First-principles data

PdCu5Au4 in P4/mmm by r2SCAN meta-GGA -> average Bader volume of Pd 15.8 Å3, average Bader volume of Cu 10.9 Å3, average Bader volume of Au 18.0 Å3